crystal	symmetry	system	functional	result	measured
Ni9ZnSn2	P4/mmm	-	r²SCAN	density 9.541 g/cm³; mean distance to the nearest neighbour 2.533 Å; lattice constant a 3.663 Å; lattice constant c 10.78 Å; mean distance from the Sn site to its 12 nearest neighbours 2.605 Å	-
manganese palladium phosphide (MnPdP)	P4/nmm, No. 129	-	GGA-PBEsol	density 8.053 g/cm³; mean distance to the nearest neighbour 2.241 Å; lattice constant a 3.629 Å; lattice constant c 6.023 Å; mean distance from the Pd site to its 8 nearest neighbours 2.511 Å	-
Li2HgSiSSe3	P1, No. 1	P1 order with 50% unlike pairs	HSE	density 4.569 g/cm³; mean distance to the nearest neighbour 2.321 Å; lattice constant a 6.931 Å; lattice constant b 6.951 Å; lattice constant c 8.114 Å	-
rock-salt TaC	Fm-3m	-	r²SCAN	density 14.37 g/cm³; mean distance to the nearest neighbour 2.234 Å; lattice constant a 4.468 Å; mean distance from the Ta site to its 6 nearest neighbours 2.234 Å	density 14.4 g/cm³ (X-ray), a = 4.44 Å (rock-salt)
La2TiZnTa2O2	P-4m2, No. 115	-	r²SCAN	density 7.645 g/cm³; mean distance to the nearest neighbour 2.526 Å; lattice constant a 3.836 Å; lattice constant c 11.58 Å; mean distance from the Ta site to its 4 nearest neighbours 2.726 Å	-
tungsten tin selenide (W2Sn3Se10)	C2/m, No. 12	-	r2SCAN+rVV10	density 6.789 g/cm³; mean distance to the nearest neighbour 2.583 Å; lattice constant a 34.03 Å; lattice constant b 3.641 Å; lattice constant c 5.980 Å; β of the conventional cell 92.22 °	-
CdMg5SSe5	P3m1, No. 156	-	GGA-PBEsol	density 3.537 g/cm³; mean distance to the nearest neighbour 2.543 Å; lattice constant a 4.200 Å; lattice constant c 20.31 Å; mean distance from the Mg site to its 4 nearest neighbours 2.560 Å	-
Ru-Cu-Pt-Al compound Ru4CuPt3Al8	I4/mmm, No. 139	-	r²SCAN	density 9.782 g/cm³; mean distance to the nearest neighbour 2.584 Å; lattice constant a 8.345 Å; lattice constant c 6.187 Å; mean distance from the Cu site to its 8 nearest neighbours 2.580 Å	-
Rh-Pt-Ni-Ru compound Rh4Pt6NiRu	P-1, No. 2	-	GGA-PBEsol	density 17.17 g/cm³; mean distance to the nearest neighbour 2.637 Å; lattice constant a 4.685 Å; lattice constant b 5.396 Å; lattice constant c 7.189 Å; mean distance from the Pt site to its 12 nearest neighbours 2.735 Å	-
SbICl6	P-42_1m, No. 113	-	HSE06+D3	density 2.759 g/cm³; mean distance to the nearest neighbour 2.360 Å; lattice constant a 9.734 Å; lattice constant c 5.861 Å; mean distance from the Sb site to its 4 nearest neighbours 2.252 Å	-
Cu2MoSe4	Aem2	-	r2SCAN+rVV10	density 5.784 g/cm³; mean distance to the nearest neighbour 2.358 Å; lattice constant a 7.744 Å; lattice constant b 7.163 Å; lattice constant c 11.16 Å	-
MgCd2HgSTe3	Pm	-	r²SCAN	density 5.552 g/cm³; mean distance to the nearest neighbour 2.674 Å; lattice constant a 7.752 Å; lattice constant b 4.530 Å; lattice constant c 7.776 Å; β of the conventional cell 108.8 °	-